α-quartz SiO2, O interstitial complexed with Zr at the Si position, charge +2, spin 1, about C1 symmetry, nucleus: Zr with 5 O at 1.89 to 2.36 Å, part of the defect, 3.45 Å from the atom with the most spin | DD-PBE0 on HSE06 geometries (remark: the isotropic part is numerically unsure by about 3 MHz; the isotropic part lacks core polarization) | a_iso(⁹¹Zr) 0.25 MHz
Al/Ta co-substituted anatase TiO2 with 2 Al and 2 Ta on the Ti sublattice per 8 f.u., most stable arrangement identified, C222 cell fully relaxed at 0 GPa | HSE06 on r2SCAN+rVV10 geometries (remark: not checked against measurements) | calculated band-gap energy 4.03 eV